Calculated properties

Compound  Case  Functional  ⁶⁹Ga quadrupole coupling constant [MHz]  Local spin population from Voronoi analysis [electrons]
wurtzite GaN  sodium-on-gallium substitution (Na_Ga), charge 0, spin 1, about Cs symmetry, nucleus: Ga with 4 N at 1.87 to 1.98 Å, 3.96 Å from the atom with the most spin  r²SCAN on HSE06 geometries  -17.2  -0.002